According to PBEsol, TiAl12 (space group Im-3) has a bulk modulus of 85 GPa. At the optB86b-vdW level, a (10-10)-oriented dihafnium selenide surface (space group P63/mmc) (d_slab = 11.8 Å) shows a calculated band gap of 0.00 eV. According to r²SCAN, a (010)-oriented IrRhAl4 surface (space group C2/m) (d_slab = 7.1 Å) has a WF of 4.53 eV. At the r²SCAN level, a (11-20)-oriented hexagonal tantalum diboride surface (d_slab = 9.3 Å) shows a surface energy of 2.29 J/m². At the PBEsol level, LaAgGa2In (space group F222) shows a mean atomic volume of 21.2 Å3/atom. At the MS0 level, a (001)-oriented ScPdSi surface (space group Pnma) (d_slab = 14.9 Å) (remark: doubtful: it includes the strain energy of another functional's geometry) shows a surface energy of 1.90 J/m². At the r2SCAN+D3(BJ) level, a (11-20)-oriented HfTaCN surface (space group P3m1) (d_slab = 6.2 Å) shows an average DOS within approximately ±0.2 eV of the Fermi level of 0.496 states/eV per atom. At the HSE06 level, arsenic substituting for tellurium in KTlTe2 (space group I4/mcm) (site fraction 1/16) shows an energy of substitution of 1.62 eV.